DFT results

[r2SCAN+U] NaMoF6 (C2/m): mean combined spin moment of each Mo atom and the polarization it induces = 1 Bohr magnetons
[r2SCAN+rVV10] C12H8MnN4S2 (C2/c, no. 15): mean combined spin moment of each Mn atom and the polarization it induces = 5 Bohr magnetons
[r2SCAN+U+rVV10] TiKRb2Cl6 (Immm, no. 71): mean combined spin moment of each Ti atom and the polarization it induces = 1 Bohr magnetons
[r2SCAN+U] Cr2Ba2TlF11 (I4/mmm, no. 139): mean combined spin moment of each Cr atom and the polarization it induces = 3 Bohr magnetons
[DFT-r2SCAN] Mn2CaSr4O6S2 (P-4m2, no. 115): mean combined spin moment of each Mn atom and the polarization it induces = 3.99 Bohr magnetons
[r2SCAN+U] Ta2FeBa3O9 (C2/m, no. 12): mean combined spin moment of each Fe atom and the polarization it induces = 4 Bohr magnetons
[r2SCAN+U] EuCaAsCl (R3m, no. 160): mean combined spin moment of each Eu atom and the polarization it induces = 6.98 Bohr magnetons
[DFT-r2SCAN] Co2SbTe (P-6m2): mean combined spin moment of each Co atom and the polarization it induces = 1.33 Bohr magnetons
[DFT-r2SCAN] Cr2AlC MAX phase (P63/mmc): mean combined spin moment of each Cr atom and the polarization it induces = 1.38 Bohr magnetons
[DFT-r2SCAN] KGdP4O12 (P21/c): mean combined spin moment of each Gd atom and the polarization it induces = 7 Bohr magnetons
[DFT-r2SCAN] Gd2HfO5 (C2/c): mean combined spin moment of each Gd atom and the polarization it induces = 7 Bohr magnetons
[r2SCAN+U] Ag2FeF5 (Immm): mean combined spin moment of each Fe atom and the polarization it induces = 5 Bohr magnetons